First-principles data

* titanium nitride [P-6m2, No. 187]: RPA@PBEsol (remark: doubtful: it includes the strain energy of another functional's geometry) E − E_rocksalt 358.9 meV atom⁻¹
* barium oxide [P6_3/m, No. 176]: DFT (LDA) E − E_rocksalt 165.5 meV atom⁻¹